formula	space group	functional	remark	ΔE (vs. I41md phase) [meV per atom]
delta-niobium nitride	-	WC	doubtful: it includes the strain energy of another functional's geometry	138.3
cubic niobium phosphide	No. 216	r2SCAN	doubtful: it includes the strain energy of another functional's geometry	939.7